Calculated properties

Q: What does RPBE//r2SCAN+rVV10 give for the etch step (*Si)3Si• + CF3I(g) → (*Si)3SiI + CF3(g) (the dangling bond taking I from CF3I) on Si(111) with a single hydrogen atom chemisorbed on each first-layer silicon atom (computational cell spanning 1.15 nm² in the surface plane) (remark: not checked against measurements)?
A: The E_ads of the reactant (negative if bound) is 0.16 eV, the reaction energy ΔEr (free reactants → free products) is -0.42 eV, the energy change on forming the adsorbed products from the separated reactants is -0.38 eV and the desorption energy of the gas-phase product is -0.04 eV.

Q: What does rev-vdW-DF2//r2SCAN+rVV10 give for the reaction O-SiH3* + H2O → O-SiH2(OH)* + H2 (co-reactant's ligand exchange; following O-H* + SiH3(NiPr2) → O-SiH3* + HNiPr2; the grafted Si is bonded to one O of the surface) on amorphous SiO2 with 4.1×10¹⁴ OH/cm² (cell cross-section 1.45 nm² parallel to the surface) (remark: not checked against measurements; one patch of a glass that a learned potential made)?
A: The reactant adsorption energy (negative if bound) is -0.63 eV, the net reaction energy including product desorption, from separated reactants to separated products is -1.24 eV, the pre-desorption reaction energy, from separated reactants to adsorbed products is -1.28 eV and the product desorption energy is 0.03 eV.